Formula & Case & Theory & Remark & Pd 3d5/2 binding energy (referenced to the Fermi level, calibrated to one measured line) [eV] & Pd 3d5/2 chemical shift referenced to the substrate's own Pd 3d5/2 line [eV] \\
\hline
uncovered (111) face of palladium & surface Pd atom (bonded to 9 Pd, and to Mo of the adsorbate; level with the adsorbate-free surface's top heavy atom) beside the adsorbed product of the step MoO2Cl2 → MoO2Cl* + Cl*, adsorbate coverage of 0.95 per nm² & PBEsol ΔSCF on r2SCAN+rVV10 geometries & its lab check passed, but had no case like this; the product may have lower forms & 335.77 & 0.68 \\